Calculated properties

Ta6GaAl (space group Pm-3) by PET-OMat-S (machine-learned potential) => formation energy from the elements -0.1 eV/atom
rubidium copper titanium nitride RbCuTiN2 (space group P-4m2) by DFT-PBE (remark: doubtful: it includes the strain energy of another functional's geometry) => formation energy from the elements -0.7 eV/atom